Formula  Theory  Remark  Activation energy (Ea) relative to the adsorbed reactant state [eV]
CH3CH2CHC(ads) → CH2CH2CHC(ads) + H(ads) on the Ru(0001) surface  RPBE//rev-vdW-DF2  -  0.89
NH* → H* + N* on Mo(111)  rev-vdW-DF2  this method missed its lab check  0.77